First-principles data

Task: estimate the r2SCAN result for Cu in an interstitial position (Cu$_{\mathrm{i}}$) in Ti$_{3}$AlC$_{4}$ (space group Pm-3m, no. 221).
Answer: Cu–host binding energy for a single guest atom -3.27 eV, volume change on inserting one Cu atom 16.1 Å3 and M$_{tot}$(host cell + one Cu atom) − M$_{tot}$(host cell) 0.00 μ_B

Task: estimate the r2SCAN+rVV10 result for Tb$_{3}$GaTe$_{2}$ (space group Immm, no. 71).
Answer: G-modulus 37 GPa and Young's modulus of elasticity 93 GPa

Q: What does an optimally tuned hybrid with spin-orbit coupling give for Sr2SBr2 (space group P-3m1)?
A: The calculated band gap E$_{g}$ is 5.7 eV.

Task: estimate the r2SCAN result for K$_{2}$Pd$_{2}$Sb (space group R-3m, no. 166).
Answer: E$_{f}$ -0.4 eV/atom

Q: What does r2SCANh give for Li$_{3}$AgNb$_{8}$O$_{22}$ (space group P1, no. 1)?
A: The calculated band gap E$_{g}$ is 3.7 eV.

Q: What does HSE06 with spin-orbit coupling where it matters, over all directions give for delafossite AgScO2 (space group R-3m)?
A: The m$_{e}$* is 0.63 m0.

Q: What does r2SCAN give for Ti$_{4}$Rh$_{4}$InSb$_{3}$ (space group P-43m, no. 215)?
A: The G-modulus is 49 GPa and the Young's modulus of elasticity is 131 GPa.

Task: estimate the r2SCAN result for NiAl$_{24}$B$_{7}$N$_{32}$ (space group P1, no. 1).
Answer: G-modulus 124 GPa and Young's modulus of elasticity 309 GPa